Formula; Symmetry; System; Method; Maximum atomic displacement in the host lattice [Å]
IrCu3; P63/mmc; neutral C interstitial, 24-atom cell; r2SCAN; 0.153